Calculations on the intermediate in the aqueous cleavage of the Nb-N bond of NbO(OH)2-NHNbO(OH)2 (a cluster model of the oxidised surface of a nitride of Nb) by F⁻ (3 further explicit waters, etchant at 1 mol/L, a path on which the metal first binds the new group; at this point: with the bond whole and a new group other than water on the metal) with ωB97M-V/SMD//B3LYP-D4 yield a Nb-N WBO (bond to leaving group) of 0.40, an IAO net charge q(Nb) of the central atom of 1.81 e, an IAO partial charge of the leaving nitrogen atom of -0.96 e and a Wiberg bond index of the newly formed Nb–F bond of 0.53.
With ωB97M-V/SMD//B3LYP-D4, we obtain for the second transition state in the aqueous cleavage of the Nb-N bond of NbO(OH)2-NHNbO(OH)2 (a cluster model of the oxidised surface of a nitride of Nb) by HF2⁻ (3 further explicit waters, etchant at 1 mol/L, a path on which the metal first binds the new group; at this point: Nb-F forms) a Nb-N WBO (bond to leaving group) of 0.44, an IAO net charge q(Nb) of the central atom of 1.85 e, an IAO partial charge of the leaving nitrogen atom of -0.97 e and a Wiberg bond index of the forming Nb–F bond of 0.07.